Calculated properties

Compound	System	Method	Remark	Result
H/Si(100)-(2×1) with one H at each end of every dimer	reaction Si-H* + B(OiPr)3 → Si-B(OiPr)2* + iPrOH (ligand exchange on a hydrogen-ended surface), 1.18 nm² cell	r2SCAN+rVV10	not checked against measurements	E<sub>a</sub> (from the adsorbed state) 2.07 eV; transition state energy E<sub>TS</sub> referenced to the non-interacting reactants 1.49 eV; reverse barrier height measured from the adsorbed product state 0.68 eV; effective barrier with desorption included (largest climb from any state to a later one along the reaction path) 2.07 eV
vitreous CaMgSi<sub>2</sub>O<sub>6</sub>	reaction Mg-O + NH3 → Mg-NH2 + H-O of one molecule with one Mg-O bond, at one 2.19 Å bond picked as typical, with the attacked Mg bonded to 6 O, and the leaving O to 1 Si, 2 Mg and 1 Ca at angles of 93°, 113° and 138° to the bond	PBE0-D3(BJ) on r2SCAN+rVV10 geometries	barely checked against measurements; a learned potential made the glass; other bonds change too; probably about 0.2 eV too low, to judge by coupled cluster on molecules; the search is unsure in glasses with a metal; includes the molecule's move from another atom, where it may react more easily	E<sub>a</sub> (from the molecule's lowest state next to the bond) 2.04 eV